DFT results

Pd<sub>2</sub>Au<sub>2</sub>Zn in Fmmm, no. 69 was studied in hybrid DFT (HSE06), where its mean density of states in a window of roughly ±0.4 eV centred on E<sub>F</sub> equals 0.215 states/eV per atom.

Sr substituting for Ba in BaLaTi2O6 in P4/mmm (1 in 4) was studied in DFT (PBEsol), where its mean density of states in a window of roughly ±0.4 eV centred on E<sub>F</sub> equals 0.263 states/eV per atom.